DFT results

| formula | case | method | remark | result |
|---|---|---|---|---|
| pristine W(110) | reaction HfCpCl3 → Hf(C5H5)Cl2* + Cl* (HfCpCl3 = trichloro(cyclopentadienyl)hafnium) at a full inhibitor layer of butanethiol (bound by BuSH → C4H9S* + ½ H2; 6.1 per nm²), less one molecule per cell,, 1.48 nm² cell | optB88-vdW//r2SCAN+rVV10 | not checked against measurements; from a constrained structure, not a true saddle; the inhibitors move aside, over an unknown barrier; the reference layer relaxed to a lower form; the top may be a constrained point on the way into the layer | ETS − E(separated reactants) 1.15 eV |
| a-HfO2 slab with 6.7 surface OH per nm² | reaction Hf(NMe2)4 → HfC8H24N4(H)* (in which the surface's O-H bond parts, with what it took from the surface in brackets; Hf(NMe2)4 = tetrakis(dimethylamido)hafnium) at a full inhibitor layer of butanoic acid (bound by nPrCOOH + OH* → C4H7O2* + H2O; 5.0 per nm²), less one molecule per cell,, 1.19 nm² cell, gas at 10 Pa | transition-state theory on HSE06-D3(BJ)//r2SCAN+rVV10 | not checked against measurements; one patch of a glass that a learned potential made; with estimated vibrations | log10[k(250 °C)/s⁻¹] for the adsorbed precursor state reacting -2.0 |
| Ru(0001), with a full layer of H in fcc hollows | RuO4 adsorbed, 1.01 nm² cell | rev-vdW-DF2//r2SCAN+rVV10 | not checked against measurements; a lower, reacted state exists; includes a rearrangement of the surface | E_ads of the molecule (negative = bound) -0.68 eV |
| α-cristobalite SiO2(101) at a coverage of 4.9 Cl nm⁻² | reaction Cl* + Hf(NEtMe)4 → NEtMe* + HfCl(NEtMe)3 (Hf(NEtMe)4 = tetrakis(ethylmethylamido)hafnium), 1.63 nm² cell, gas at 10 Pa | transition-state theory on rev-vdW-DF2//r2SCAN+rVV10 | this method missed its lab check on sticking probabilities; a lower path may exist | base-10 logarithm of the per-site net rate in s⁻¹ at 150 °C, assuming no competing reactions -9.9; base-10 logarithm of the per-site net rate in s⁻¹ at 250 °C, assuming no competing reactions -8.9; base-10 logarithm of the per-site net rate in s⁻¹ at 350 °C, assuming no competing reactions -8.2; base-10 logarithm of the per-site net rate in s⁻¹ at 450 °C, assuming no competing reactions -7.7 |
| clean (100) surface of TiN | reaction Mo(CO)6 → Mo(CO)5* + CO* at a full inhibitor layer of butylphosphonic acid (bound by BuPO3H2 → PC4H10O3* + ½ H2; 5.6 per nm²), 1.78 nm² cell | optB88-vdW//r2SCAN+rVV10 | not checked against measurements; a surface atom is drawn up, over an unknown barrier; from a constrained structure, not a true saddle; its electronic state is in doubt | ETS − E(separated reactants) 8.45 eV; activation energy Ea referenced to the adsorbed state 8.87 eV; TS energy on the inhibited surface relative to that on the uninhibited surface, each at its best site 9.27 eV |
| pristine Cu(111) | reaction C2F3O2* + H2O → CF3COOH + OH* at a full inhibitor layer of CF3COOH (bound by CF3COOH → C2O2F3* + ½ H2; 6.1 per nm²), 1.48 nm² cell | RPBE//r2SCAN+rVV10 | r2SCAN+rVV10 missed its lab check on layers' densities and losses; includes a rearrangement of the surface | activation energy Ea referenced to the adsorbed state 0.57 eV |